Computed values

| Formula | Symmetry | Case | Theory | Remark | Defect formation energy [eV] |
|---|---|---|---|---|---|
| Sn4SiGe3 | No. 6 | neutral germanium vacancy (next to 1 Si and 3 Sn), relative to the pure elements, supercell of 32 atoms | DFT-LDA | doubtful: it includes the strain energy of another functional's geometry | 1.6 |
| Ga2Al5As4Sb3 | No. 160 | neutral antimony vacancy (site 3 of 3), relative to the pure elements, supercell of 42 atoms | HSE06 hybrid DFT | doubtful: it includes the strain energy of another functional's geometry | 3.4 |
| Y2Ni4CuAs3 | No. 115 | neutral arsenic vacancy (4-fold site), relative to the pure elements, supercell of 30 atoms | r2SCAN meta-GGA | - | 3.6 |
| Cu7BiO12 | No. 204 | neutral copper vacancy (6-fold site), relative to the pure elements, supercell of 40 atoms | MS-B86bl | doubtful: it includes the strain energy of another functional's geometry | 3.0 |
| Cd3ZnS2Te2 | No. 6 | neutral zinc vacancy, relative to the pure elements, supercell of 32 atoms | r2SCAN+D3(BJ)-ATM | - | 3.1 |
| ScGa3Al2N6 | No. 115 | neutral antisite gallium on the aluminum sublattice, relative to the pure elements, supercell of 48 atoms | DFT-LDA | doubtful: it includes the strain energy of another functional's geometry | 1.9 |
| V2NiAu | No. 123 | neutral antisite vanadium on the nickel sublattice, relative to the pure elements, supercell of 32 atoms | GGA-PBEsol | - | 0.7 |
| SrPdRuGe2 | I-4m2 | neutral Ru vacancy, 25-atom cell, from the pure elements | r2SCAN-L | doubtful: it includes the strain energy of another functional's geometry | 0.9 |
| Rh2Cu5 | No. 2 | neutral interstitial hydrogen, 28-atom supercell, Cu-rich conditions | GGA-PBEsol | - | -0.2 |
| LaTl5S4 | P-1 | neutral S vacancy (next to 2 La and 4 Tl), 30-atom cell, from the pure elements | r2SCAN meta-GGA | - | 3.3 |
| Nb4InSiC2 | No. 187 | neutral antisite silicon on the indium sublattice, relative to the pure elements, supercell of 32 atoms | r2SCAN+SOC | doubtful: it includes the strain energy of another functional's geometry | 0.4 |
| MoVTe4 | P-3m1 | neutral Te vacancy (site 4 of 4), 36-atom cell, from the pure elements | HSE06 hybrid DFT | doubtful: it includes the strain energy of another functional's geometry | 1.8 |
| Ti3CAsN | No. 164 | neutral titanium vacancy (next to 3 C), relative to the pure elements, supercell of 48 atoms | MACE-MPA-0 (machine-learned potential) | - | 4.7 |
| ScTaAl4 | No. 216 | neutral antisite scandium on the aluminum sublattice, relative to the pure elements, supercell of 24 atoms | DFT-LDA | doubtful: it includes the strain energy of another functional's geometry | 1.1 |
| Cu3AsS4 | P-43m | neutral K interstitial, 32-atom cell, from the pure elements | GGA-PBEsol | - | 1.2 |
| In4As3Sb | No. 121 | neutral arsenic vacancy (site 1 of 2), relative to the pure elements, supercell of 32 atoms | rMS-RPBEl | doubtful: it includes the strain energy of another functional's geometry | 2.3 |
| Nb4NiGa | No. 124 | neutral niobium vacancy, relative to the pure elements, supercell of 24 atoms | HSE06 hybrid DFT | doubtful: it includes the strain energy of another functional's geometry | 3.8 |
| SrTaNO2 | No. 6 | neutral tantalum vacancy (next to 3 N and 3 O), relative to the pure elements, supercell of 30 atoms | MACE-MPA-0 (machine-learned potential) | - | 7.1 |
| Ca2RuRh3Si4 | No. 115 | neutral ruthenium interstitial, relative to the pure elements, supercell of 30 atoms | MACE-MPA-0 (machine-learned potential) | - | 1.6 |
| Zr8In2C3N3 | No. 164 | neutral indium vacancy, relative to the pure elements, supercell of 48 atoms | r2SCAN meta-GGA | - | 3.0 |
| Hf3Ir2Au3 | No. 189 | neutral iridium vacancy, relative to the pure elements, supercell of 24 atoms | GGA-PBEsol | doubtful | 1.9 |
| HfV2P | No. 63 | neutral vanadium vacancy, relative to the pure elements, supercell of 24 atoms | DFT-LDA | doubtful: it includes the strain energy of another functional's geometry | 3.1 |
| Cs3CdH5 | No. 140 | neutral hydrogen vacancy (6-fold site), relative to the pure elements, supercell of 36 atoms | SevenNet-0+D3(BJ) (machine-learned potential) | - | -0.1 |
| Sn4Ge3 | No. 1 | neutral interstitial lithium, 28-atom supercell, Ge-rich conditions | GGA-PBEsol | - | -0.4 |
| HfZr3CN3 | No. 99 | neutral carbon vacancy, relative to the pure elements, supercell of 32 atoms | r2SCAN+SOC | doubtful: it includes the strain energy of another functional's geometry | 1.8 |
| BaLaTe2 | No. 160 | neutral barium interstitial, relative to the pure elements, supercell of 28 atoms | r2SCAN meta-GGA | - | 2.1 |
| RbAlS2 | No. 5 | neutral sulfur interstitial, relative to the pure elements, supercell of 32 atoms | GGA-PBEsol | doubtful: the cell, or its vacuum, may be too small for this result | 0.2 |
| Ta2Pt9Ni | P4/mmm | neutral Pt-on-Ta antisite, 24-atom cell, from the pure elements | GGA-PBEsol | - | 3.0 |
| LaBiO3 | No. 14 | neutral bismuth vacancy, relative to the pure elements, supercell of 40 atoms | HSE06 hybrid DFT | doubtful: it includes the strain energy of another functional's geometry | 2.7 |
| PbSi2C3 | P3m1 | neutral C vacancy (site 3 of 6), 36-atom cell, from the pure elements | r2SCAN meta-GGA | - | -1.1 |
| Zn3GaO4 | I-42m | neutral H interstitial, 32-atom cell, from the pure elements | HSE06 hybrid DFT | doubtful: it includes the strain energy of another functional's geometry | 0.2 |
| YZrN2 | P4/mmm | neutral Y vacancy, 32-atom cell, from the pure elements | GGA-PBEsol | - | 5.0 |